Computed values

Calculations on the first transition state in the aqueous cleavage of the Y-O bond of Y(OH)2(H2O)-OSi(OH)3 (a cluster model of a silicate of Y) by H2O2 (keeping its O-O bond) (3 further explicit waters, etchant at 1 mol/L, a path on which the metal first binds the new group; at this point: Y-O forms) with B3LYP-D4/C-PCM yield a length of the Y–O bond to the leaving group of 2.198 angstrom, an imaginary frequency magnitude of 107 1/cm, a r(Y–O, forming) of 3.130 angstrom and a forming bond–leaving group bond angle of 88 degrees.